Calculated properties

Crystal  Symmetry  Functional  Result
CuPd₃Y₂Si₄  P-4m2, #115  r2SCAN  Drude plasma frequency 5.35 eV; square root of the mean-square Fermi velocity 7.65 ×10⁵ m/s; resistivity–mean free path product (ρλ) 13.3 ×10⁻¹⁶ Ω m²; smallest intraband plasma frequency 4.46 eV; Drude plasma energy (maximum over directions) 5.75 eV; resistivity–mean free path product along the best axis 11.4 ×10⁻¹⁶ Ω m²
InFe₂MnC  C2/m, #12  r2SCAN  Mn 3d PDOS at EF (states/eV/Mn atom) 0.49; Fe 3d PDOS at EF (states/eV/Fe atom) 0.51; In 5s PDOS at EF (states/eV/In atom) 0.017; In 5p PDOS at EF (states/eV/In atom) 0.18; C 2p PDOS at EF (states/eV/C atom) 0.074
MnAgS₂  P6₃/mmc, #194  r2SCAN  normalized volume derivative of the magnetic moment, (V/M)(dM/dV) 0.57; B 56.4 GPa
CuRhTi₄  Cmmm, #65  r2SCAN  EFG Vzz (Rh) -3.31 ×10²¹ V/m²; electric field gradient asymmetry η at the rhodium nucleus 0.16; EFG Vzz (Cu) -4.42 ×10²¹ V/m²; electric field gradient asymmetry η at the copper nucleus 0.01; modulus of the copper nuclear quadrupole coupling e²Qq/h 23.5 MHz; frequency of the uppermost Cu NQR line 11.7 MHz
Zn₃La₂Sr  P4/mmm, #123  r2SCAN  real dielectric function ε1(633 nm) -6.0; imaginary part of the dielectric constant at a wavelength of 633 nm 18
CaAl  Cmcm  r2SCAN  imaginary part of the dielectric constant due to interband transitions at 0.5 eV 40; imaginary part of the dielectric constant due to interband transitions at 0.75 eV 20; imaginary part of the dielectric constant due to interband transitions at 1 eV 20; imaginary part of the dielectric constant due to interband transitions at 1.25 eV 29; imaginary part of the dielectric constant due to interband transitions at 1.5 eV 26; imaginary part of the dielectric constant due to interband transitions at 2 eV 14
ordered W₀.₂₅Mo₀.₇₅Fe₂  R3m, #160  r2SCAN  ⟨q_Bader⟩(W) 0.18 e; ⟨q_Bader⟩(Mo) 0.34 e; ⟨q_Bader⟩(Fe) -0.15 e
Y2PdPt2  P4/mbm  r2SCAN  Drude plasma frequency 4.07 eV; square root of the mean-square Fermi velocity 5.63 ×10⁵ m/s; resistivity–mean free path product (ρλ) 18.3 ×10⁻¹⁶ Ω m²; smallest intraband plasma frequency 4.05 eV; Drude plasma energy (maximum over directions) 4.12 eV; resistivity–mean free path product along the best axis 17.1 ×10⁻¹⁶ Ω m²